In2SiSe (I-42d) by r2SCAN+rVV10 → shear modulus 23 GPa, Young's modulus 60 GPa
BiGeTe3 (P-31m) by r2SCAN+rVV10 → shear modulus 13 GPa, Young's modulus 33 GPa
Bi4CdLa2 (P-4m2) by r2SCAN+rVV10 → shear modulus 25 GPa, Young's modulus 65 GPa
TiHfPb2O6 (I4mm) by r2SCAN+U (remark: the crystal is unstable) → energy to give off O2 4.82 eV per molecule
K2Y4Cu4Se9 (C2/m), (100) surface by r²SCAN → surface energy 0.44 J/m2
Ti2V2C3 (C2/m), neutral C vacancy by r²SCAN → change of the net moment by a vacancy 0.00 μB
Sr8Pa3RuF44 (P1) by r²SCAN → volume 16.2 Å³/atom
AgLaF4 (P4/mmm) by r²SCAN → formation energy -3.33 eV/atom
MoNi7O16 (P-1) by r2SCAN+U+rVV10 → bulk modulus 77 GPa
Cu2GeTe3 (Imm2), (101) facet by the study of adsorption in HSE06 (starting from r2SCAN+rVV10's structures) (remark: on one of two sides that nearly tie) → adsorption energy of H by HSE06 -0.295 eV
Pt6LaB2 (R-3m) by r²SCAN → density 15.57 g/cm³, energy above competing phases 28 meV/atom, cohesive energy 6.33 eV/atom, states at Fermi level 0.34 per eV per atom
Ga2ZnSiSb4 (I-42m) by HSE06 → calculated band gap 1.01 eV